{"formula": "TiSiC2", "sg": "P3m1", "case": "ordered P3m1 structure with 25% unlike-atom pairs", "xc": "PET-OMAD-S (machine-learned potential)", "volume per atom [Å³/atom]": 12}
{"formula": "ordered Ta0.5Nb0.5S1.5Se0.5", "sg": "P3m1", "xc": "PBE+D3(BJ)", "calculated bandgap energy [eV]": 0.0}
{"formula": "ordered Cd0.75Mg0.25S", "sg": "Cmmm", "xc": "GGA-PBEsol", "ρ [g/cm3]": 5.282, "avg. NN distance r_NN [Å]": 2.661, "a-axis length [Å]": 7.578, "lattice constant b [Å]": 10.72, "unit cell dimension c [Å]": 3.791, "average S-site bond length (6 nearest neighbors) [Å]": 2.680}
{"formula": "Sc2AlN3", "sg": "C2/m", "xc": "GGA-PBEsol", "volume per atom [Å³/atom]": 10}